Calculated properties

Within r2SCAN, SrMnFeP2 (space group I-4m2) is found to have a resistivity × MFP, worst axis of 61.3 ×10⁻¹⁶ Ω m² and a current spin polarization of 93 %.
Within r2SCAN, CaLaNi$_{10}$ (space group Pmmm, no. 47) is found to have a resistivity × MFP, worst axis of 15.4 ×10⁻¹⁶ Ω m² and a current spin polarization of 15 %.
Within r2SCAN, CaZn$_{11}$Ge (space group C2/m, no. 12) is found to have a resistivity × MFP, worst axis of 18.7 ×10⁻¹⁶ Ω m².
Within r2SCAN, Ag3Au6Ge (space group P21/m) is found to have a resistivity × MFP, worst axis of 17.3 ×10⁻¹⁶ Ω m².